Simulation summary

We ran r2SCAN on HSE06 geometries on Al on Ga's site next to Mn on Ga's site in wurtzite GaN [P63mc] (charge +1, spin 3/2, about C1 symmetry, nucleus: Ga with 4 N at 1.93 to 2.00 Å, 3.19 Å from the atom with the most spin) (remark: the isotropic part lacks core polarization; in a test radical the isotropic part was over 25% off the all-electron value) and found that its isotropic hf interaction constant a of ⁶⁹Ga is 26.7 MHz and its ⁶⁹Ga anisotropic hyperfine parameter b (A∥ = a + 2b) is 1.72 MHz.

When Ca_Ga–Zr_Ga in monoclinic Ga2O3 (charge +1, spin 1/2, on the Ga site with 6 O at a mean 2.00 Å and the Ga site with 6 O at a mean 2.00 Å, about C1 symmetry, nucleus: Ga with 6 O at 1.94 to 2.08 Å, 4.35 Å from the atom with the most spin) is calculated with HSE06 (remark: the isotropic part lacks core polarization), the isotropic hf interaction constant a of ⁶⁹Ga is -9.46 MHz and the ⁶⁹Ga anisotropic hyperfine parameter b (A∥ = a + 2b) is 0.78 MHz.